First-principles data

Ga2 S4 Sb1 (I4/m, tetragonal), (100) slab, 14.4 Å film by GGA-PBEsol -> surface energy 0.2 J/m2
Ga1 Mg8 (I4/mmm, tetragonal), (001) slab, 4.4 Å film by MACE-MPA-0 (machine-learned potential) -> surface energy 0.7 J/m2
TiMoC (R3m), (11-20) surface, 7.5 Å film by HSE (remark: doubtful: it includes the strain energy of another functional's geometry) -> surface energy 3.2 J/m2
KN3 (potassium azide) (R-3m, rhombohedral), (11-20) slab, 10.3 Å film by GGA-PBEsol -> surface energy 0.2 J/m2
Co2 In3 (P-3m1, trigonal), (0001) slab, 10.5 Å film by r²SCAN -> surface energy 1.1 J/m2
Rh3PtAl4 (P4/mmm), (110) surface, 6.2 Å film by GGA-PBEsol -> surface energy 2.0 J/m2
Ti1 W4 (I4/m, tetragonal), (110) slab, 5.0 Å film by EAM (force field) -> surface energy 3.2 J/m2
Co2Ni3Al2 (C2/m), (100) surface, 3.7 Å film by PET-OMat-S (machine-learned potential) -> surface energy 2.2 J/m2
P1 Rb1 Zn1 (P63/mmc, hexagonal), (11-20) slab, 8.1 Å film by r²SCAN -> surface energy 0.5 J/m2
Ru5 W1 (P-62m, hexagonal), (10-10) slab, 4.1 Å film by r²SCAN -> surface energy 3.2 J/m2
CuAlF6 (R-3), (11-20) surface, 7.3 Å film by GGA-PBEsol -> surface energy 0.7 J/m2
Ga2 Mg6 N1 (Fm-3m, cubic), (111) slab, 19.8 Å film by GGA-PBEsol -> surface energy 0.8 J/m2
AuAg5 (P4/mmm), (101) surface, 11.2 Å film by GGA-PBEsol -> surface energy 1.2 J/m2
Ca2 Ir3 V1 (P63/mmc, hexagonal), (10-10) slab, 14.2 Å film by r²SCAN+SOC (remark: doubtful: it includes the strain energy of another functional's geometry) -> surface energy 1.6 J/m2
As3 B1 Ga3 N1 (Cm, monoclinic), (010) slab, 3.7 Å film by r²SCAN+rVV10 (remark: doubtful: it includes the strain energy of another functional's geometry) -> surface energy 0.4 J/m2
Mo2 Ru1 Te4 (P-1, triclinic), (100) slab, 13.8 Å film by SCAN+rVV10 (remark: doubtful: it includes the strain energy of another functional's geometry) -> surface energy 0.4 J/m2
Ag1 Ge2 La2 Pd1 (P-6m2, hexagonal), (11-20) slab, 4.4 Å film by SevenNet-l3i5 (machine-learned potential) -> surface energy 1.0 J/m2
Ni3 Ta2 Zn1 (P63/mmc, hexagonal), (10-10) slab, 8.4 Å film by HSEsol (remark: doubtful: it includes the strain energy of another functional's geometry) -> surface energy 2.8 J/m2
K1 O2 Sc1 (P63/mmc, hexagonal), (11-20) slab, 8.0 Å film by r²SCAN -> surface energy 1.1 J/m2
Mg6 N1 Si2 (Fm-3m, cubic), (111) slab, 4.9 Å film by BEEF-vdW -> surface energy 0.8 J/m2
Al2 Ru3 Ta1 Ti4 (P4mm, tetragonal), (110) slab, 6.4 Å film by BEEF-vdW (remark: doubtful: it includes the strain energy of another functional's geometry) -> surface energy 2.1 J/m2
Mo4 Rh1 V5 (P4/mmm, tetragonal), (101) slab, 8.9 Å film by PET-OMAD-S (machine-learned potential) -> surface energy 3.1 J/m2
B2 C1 Y1 (Pbam, orthorhombic), (100) slab, 10.0 Å film by HSE12s (remark: doubtful: it includes the strain energy of another functional's geometry) -> surface energy 2.6 J/m2
Ir1 Mo1 (P4/mmm, tetragonal), (110) slab, 5.8 Å film by LDA (remark: doubtful: it includes the strain energy of another functional's geometry) -> surface energy 3.7 J/m2
VCo4Ga3 (I4/mmm), (100) surface, 4.0 Å film by r²SCAN (remark: doubtful) -> surface energy 1.9 J/m2
P1 Si1 Ta1 (P4/nmm, tetragonal), (100) slab, 10.2 Å film by LDA (remark: doubtful: it includes the strain energy of another functional's geometry) -> surface energy 2.3 J/m2
Ba2 Cu2 Hf1 S5 (C2/m, monoclinic), (010) slab, 3.9 Å film by PET-MAD-S 1.6 (machine-learned potential) -> surface energy 0.5 J/m2
WTiSi2C4 (P3m1), (11-20) surface, 6.3 Å film by GGA-PBEsol -> surface energy 2.2 J/m2
Cu2 Ni2 Ru1 (R-3m, rhombohedral), (11-20) slab, 8.9 Å film by HSE (remark: doubtful: it includes the strain energy of another functional's geometry) -> surface energy 2.2 J/m2
In1 Nb1 Zr2 (P4/mmm, tetragonal), (110) slab, 9.9 Å film by rMS-RPBEl (remark: doubtful: it includes the strain energy of another functional's geometry) -> surface energy 1.6 J/m2
Ta6Ru7 (R-3m), (10-11) surface, 8.7 Å film by GGA-PBEsol -> surface energy 2.9 J/m2
Al3 Co1 Ru2 (P4/mmm, tetragonal), (101) slab, 8.4 Å film by SevenNet-l3i5 (machine-learned potential) -> surface energy 2.4 J/m2